rSCAN run on ordered Ga₀.₅Al₀.₅Sb (#115), +1.2% biaxial strain parallel to (001) finished: hole effective mass mh* harmonically averaged over directions = 0.118 m₀, E_strained − E_unstrained = 2.301 meV per atom, average in-plane stress (tensile positive) = 1.036 GPa
WC run on Ta (Im-3m) finished: DOS within ~0.4 eV of EF = 1.278 states/eV per atom
DFT (PBE) run on zinc-blende ZnSe finished: electron effective mass m* = 0.09 m₀; vs experimental value: electron mass = 0.14 m_e (zincblende)
DFT-LDA run on WTiN₂ (#187) finished: lowest q = 0 optical phonon frequency ν_opt (minus sign if imaginary) = 231.7 cm^-1
PET-OMAD-S (machine-learned potential) run on ordered AlAs₀.₅P₀.₅ (#115), superlattice, 2/2 stacking finished: Tr(κL)/3 at room temperature = 36.55 W m-1 K-1, κ_lat ⊥ c at room temperature = 41.37 W m-1 K-1, κL along the c axis at room temperature = 26.93 W m-1 K-1, average κL at room temperature (isotopically pure) = 36.55 W m-1 K-1
DFT (PBEsol) run on rock-salt InN finished: K0 = 179 GPa; vs experimental value: bulk modulus = 170 GPa (rocksalt)
r2SCAN meta-GGA run on VWC₂ (#164) (remark: without LO-TO splitting) finished: highest-frequency Γ mode without LO–TO splitting = 691 cm^-1
DFT (PBEsol) run on Ni₂LuSi₂ (#139) finished: DOS within ~0.2 eV of EF = 0.620 states/eV per atom, GH = 72.88 GPa, Young's modulus (Voigt–Reuss–Hill average) = 188.8 GPa, elastic tensor component C11 = 244.5 GPa, elastic tensor component C12 = 79.31 GPa, elastic tensor component C13 = 122.2 GPa
AM05 run on AgCu2Ge (Fm-3m) finished: cell volume per atom = 14.0 Å³ per atom
r²SCAN+SOC run on AlCuHf₂ (#225) (remark: doubtful) finished: DOS within ~0.2 eV of EF = 0.353 states/eV per atom
DFT-LDA run on ReW (#221) (remark: doubtful) finished: average Fermi velocity = 6.071 10⁵ m/s
PET-MAD-S 1.6 (machine-learned potential) run on MgPb₂Se₂Te (#139) finished: elastic tensor component C44 = 5.36 GPa, νH = 0.340